Simulation summary

crystal; symmetry; system; functional; calculated band gap [eV]
cubic InAl3As4; P-43m, no. 215; uniaxial strain ε = +2.25% along [001]; B3LYP; 2.29
cubic SiGeO4; F-43m, no. 216; -; GGA-PBEsol; 4.27
half-Heusler MgAuSn; -; -; MS2; 0.00
Mn2AsPS6; -; 2D sheet; GGA-PBEsol; 0.21
rhombohedral NaLiBi2F12; R-3m, no. 166; -; rSCAN; 3.09
rhombohedral Pb2SnHfO6; R3m, no. 160; uniaxial strain ε = -4.5% along [11-20]; GGA-PBEsol; 2.79
hexagonal Y2InGaO6; P-6m2, no. 187; pressure: 4 GPa; HSEsol; 3.95
tetragonal CsKH2F4; I422, no. 97; (001) biaxial strain, ε∥ = +2.4%, ε⊥ = 0; DFT-LDA; 6.16
tetragonal PbZrO3; P4mm, no. 99; -; r²SCAN; 2.60
trigonal Al4PAs2Sb; P3m1, no. 156; -; GGA-PBE; 0.44
trigonal ScInN2; P3m1, no. 156; -; HSEsol; 2.30
hexagonal CoCu; P6_3/mmc, no. 194; uniaxial strain ε = +0.8% along [1-100]; GGA-PBEsol; 0.00